Simulation summary

DFT-r2SCAN predicts that Nb4C3Si MAX phase (-3% axial strain along [0001] at fixed cross-section) has a uniaxial stress σ (positive in tension) of -12.44 GPa.

DFT-PBE predicts that Ge3Si3N8 [Imm2, orthorhombic] (+2.25% axial strain along [100] at fixed cross-section) has a uniaxial stress σ (positive in tension) of 11.66 GPa.

DFT (LDA) predicts that GaYBa2Te5 [Cmc21, orthorhombic] (-3.6% axial strain along [001] at fixed cross-section) has a uniaxial stress σ (positive in tension) of -1.925 GPa.

DFT-PBEsol predicts that cubic perovskite lead metagermanate (uniaxial [001] strain of -2%) (remark: doubtful) has a uniaxial stress σ (positive in tension) of -4.487 GPa.